DFT results

## oxygen vacancy near the a-Al$_{2}$O$_{3}$/a-In$_{3}$GaZn$_{2}$O$_{8}$ interface, d = 0.4 Å from interface 1 into a-Al$_{2}$O$_{3}$, local coordination 3 × Al
HSE06 results
remark: one site in one model; shallow levels aren't counted; a lower structure may be missing
stable charge state q for any E$_{F}$ in the a-In$_{3}$GaZn$_{2}$O$_{8}$ gap: 2 e

## α-quartz SiO$_{2}$(0001) with 9.7 geminal OH groups per nm², etch step (*O)2Si(OH)2 + COF2(g) → (*O)2SiF(OH) + COF(OH)(g) (COF2 replacing OH), lateral cell area of 1.44 nm²
transition-state theory on RPBE//r²SCAN+rVV10 results
remark: r2SCAN+rVV10 missed its lab check on barriers
log10 of the gas-surface reaction rate per open site in s⁻¹ at 1 Torr and 25 °C, gas phase as the initial state: -25.0
log10 of the gas-surface reaction rate per open site in s⁻¹ at 1 Torr and 250 °C, gas phase as the initial state: -14.2
log10 of the gas-surface reaction rate per open site in s⁻¹ at 1 Torr and 600 °C, gas phase as the initial state: -8.4